Crystal; Space group; Case; Functional; Remark; Result
BaNi₂Si(100) surface; Pmmn; 8.0 Å film; LDA; doubtful; density of states within about 0.2 eV of the Fermi level 0.636 states/eV per atom
Au₅AgZn₄(110) surface; P4/mmm; 8.6 Å film; HSE06; -; density of states within about 0.2 eV of the Fermi level 0.218 states/eV per atom
WCr; -; (001) slab, about 12 Å thick, with Ta for the outermost W; HISS; -; density of states within about 0.2 eV of the Fermi level 0.581 states/eV per atom
HfTaNb; I4mm; -; r2SCAN-L; -; "density of states within about 0.2 eV of the Fermi level 1.367 states/eV per atom; mean Fermi velocity 3.668 10⁵ m/s"
Sr3ZnIn; Cmcm; (010) surface, 10.8 Å film; rev-vdW-DF2; -; density of states within about 0.2 eV of the Fermi level 0.689 states/eV per atom
RuB; P-6m2; (11-20) surface, 7.1 Å film; r2SCAN+SOC; -; density of states within about 0.2 eV of the Fermi level 0.480 states/eV per atom
Ir₂AuSi₂(101) surface; I4/mmm; 10.4 Å film; r2SCAN+SOC; -; density of states within about 0.2 eV of the Fermi level 0.260 states/eV per atom
ZrAgAl(11-20) surface; P6₃/mmc; 6.8 Å film; r2SCAN; -; density of states within about 0.2 eV of the Fermi level 1.010 states/eV per atom
YbAu₂Si₂(100) surface; I4/mmm; 4.3 Å film; PBEsol; doubtful; density of states within about 0.2 eV of the Fermi level 1.493 states/eV per atom
ZrPdSb; Pnma; (001) surface, 4.0 Å film; r2SCAN; -; density of states within about 0.2 eV of the Fermi level 1.105 states/eV per atom
Ti₅In₂Bi(100) surface; I4/mmm; 6.3 Å film; LDA; -; density of states within about 0.2 eV of the Fermi level 1.369 states/eV per atom
LaAlGe₂; Cmcm; -; PBEsol; -; density of states within about 0.2 eV of the Fermi level 0.408 states/eV per atom
BaCaZn; -; (110) film, about 11 Å thick, with Sr for the outermost Ba; r2SCAN; -; density of states within about 0.2 eV of the Fermi level 0.888 states/eV per atom
TiCoNi₂Si₂(001) surface; P2₁/m; 13.9 Å film; LDA; -; density of states within about 0.2 eV of the Fermi level 0.701 states/eV per atom
Cu7Al; R-3m; -; LDA; -; density of states within about 0.2 eV of the Fermi level 0.300 states/eV per atom
SnSeTe; C2/m; (100) surface, 17.5 Å film; rMGGAC; -; density of states within about 0.2 eV of the Fermi level 0.207 states/eV per atom
Ca₃ZnAl₃Ge₂; P-62m; -; HSE06; -; density of states within about 0.2 eV of the Fermi level 0.266 states/eV per atom
Ti₂PtAl₃(010) surface; Cmmm; 12.0 Å film; r2SCAN+SOC; -; density of states within about 0.2 eV of the Fermi level 0.736 states/eV per atom
USi; Pnma; (010) surface, 7.0 Å film; LDA; -; "density of states within about 0.2 eV of the Fermi level 2.410 states/eV per atom; spin polarisation near the Fermi level 10.45 %; largest spin moment on one atom 0.458 μB"
Ag2V2TiS6; C2/m; (110) surface, 9.5 Å film; r2SCAN; -; density of states within about 0.2 eV of the Fermi level 0.295 states/eV per atom
MgLaRhSi2; I-4m2; (100) surface, 10.3 Å film; PBEsol; -; density of states within about 0.2 eV of the Fermi level 0.624 states/eV per atom
Zr₄N₅(100) surface; I4/m; 14.4 Å film; HSE06; -; density of states within about 0.2 eV of the Fermi level 0.142 states/eV per atom
TaW₂MoN₄; P-6m2; -; vdW-DF2; -; density of states within about 0.2 eV of the Fermi level 0.341 states/eV per atom
Li₂IrCl₆; R-3; -; optB86b-vdW; -; "density of states within about 0.2 eV of the Fermi level 0.736 states/eV per atom; spin polarisation near the Fermi level -47.95 %; largest spin moment on one atom 0.538 μB"
Mg3Gd; Fm-3m; -; LDA (VWN); not the ground state; "density of states within about 0.2 eV of the Fermi level 0.754 states/eV per atom; mean Fermi velocity 3.833 10⁵ m/s; spin polarisation near the Fermi level -31.48 %; largest spin moment on one atom 6.973 μB"
Sc3Ru2Co; P4/mmm; (110) surface, 8.9 Å film; r2SCAN+rVV10; -; density of states within about 0.2 eV of the Fermi level 0.918 states/eV per atom
LaSc₂Ga₂(100) surface; I4/mmm; 6.6 Å film; LDA; -; density of states within about 0.2 eV of the Fermi level 1.512 states/eV per atom
Pt₃AuZn₄(110) surface; P4/mmm; 6.0 Å film; HISS; doubtful; density of states within about 0.2 eV of the Fermi level 0.253 states/eV per atom
Pd₅NiGeSi₂; Amm2; -; PBEsol; -; "density of states within about 0.2 eV of the Fermi level 0.214 states/eV per atom; shear modulus (Hill average) 49.90 GPa; Young's modulus (Hill average) 137.7 GPa; Poisson's ratio (Hill average) 0.380; longitudinal speed of sound in a polycrystal 5.155 km/s; transverse speed of sound in a polycrystal 2.270 km/s"
Mg4AgGa5; P4/mmm; -; LDA; doubtful; density of states within about 0.2 eV of the Fermi level 0.318 states/eV per atom
YGeS; P4/nmm; (100) surface, 11.2 Å film; r2SCAN; -; density of states within about 0.2 eV of the Fermi level 0.354 states/eV per atom
CaZn2AlSi; -; (100) film, about 12 Å thick ({100} on the underlying tetragonal axes); PBEsol; -; density of states within about 0.2 eV of the Fermi level 0.362 states/eV per atom